Calculated properties

We ran transition-state theory on CCSD(T)//PBE0-D3(BJ) on the gas-phase reaction NiI2 + NH3 → NiI(NH2) + HI (remark: not checked against measurements; the saddle lies below the separated products; the program warned about an electronic state; the barrier from the reactants' complex may be much higher) and found that its log10 of the pseudo-first-order rate constant in s⁻¹ at 100 Pa of co-reactant and 200 °C is -4.6, its log10 of the pseudo-first-order rate constant in s⁻¹ at 100 Pa of co-reactant and 300 °C is -3.0 and its log10 of the pseudo-first-order rate constant in s⁻¹ at 100 Pa of co-reactant and 400 °C is -1.8. We ran transition-state theory on CCSD(T)//PBE0-D3(BJ) on the gas-phase reaction NiBr2 + H2 → NiHBr + HBr (remark: not checked against measurements; the saddle lies below the separated products; the program warned about an electronic state; a large T1 diagnostic; oxidative addition wasn't searched) and found that its log10 of the pseudo-first-order rate constant in s⁻¹ at 100 Pa of co-reactant and 200 °C is -7.6, its log10 of the pseudo-first-order rate constant in s⁻¹ at 100 Pa of co-reactant and 300 °C is -5.2 and its log10 of the pseudo-first-order rate constant in s⁻¹ at 100 Pa of co-reactant and 400 °C is -3.4. When the gas-phase reaction SiH2(NEt2)2 + HF → SiH2F(NEt2) + HNEt2 is calculated with transition-state theory on CCSD(T)//PBE0-D3(BJ) (remark: not checked against measurements; the reactants first form a complex; the barrier from the reactants' complex may be much higher), the log10 of the pseudo-first-order rate constant in s⁻¹ at 100 Pa of co-reactant and 200 °C is 0.8, the log10 of the pseudo-first-order rate constant in s⁻¹ at 100 Pa of co-reactant and 300 °C is 0.9 and the log10 of the pseudo-first-order rate constant in s⁻¹ at 100 Pa of co-reactant and 400 °C is 1.1. We ran transition-state theory on ωB97M(2)//PBE0-D3(BJ) on the gas-phase reaction Rh(Me-amd)(CO)2 + H2 → RhH(CO)2 + HMe-amd (Me-amd: N,N'-dimethylacetamidinato) (remark: not checked against measurements; the saddle lies below the separated products; a lower saddle may have been missed; oxidative addition wasn't searched) and found that its log10 of the pseudo-first-order rate constant in s⁻¹ at 100 Pa of co-reactant and 400 °C is -2.3. We ran transition-state theory on ωB97M-V//PBE0-D3(BJ) on the gas-phase reaction Cr(Me-amd)3 + H2O → Cr(OH)(Me-amd)2 + HMe-amd (Me-amd: N,N'-dimethylacetamidinato) (remark: not checked against measurements; the saddle lies below the separated products; a lower saddle may have been missed; the barrier from the reactants' complex may be much higher) and found that its log10 of the pseudo-first-order rate constant in s⁻¹ at 100 Pa of co-reactant and 200 °C is -1.4, its log10 of the pseudo-first-order rate constant in s⁻¹ at 100 Pa of co-reactant and 300 °C is -0.8 and its log10 of the pseudo-first-order rate constant in s⁻¹ at 100 Pa of co-reactant and 400 °C is -0.4.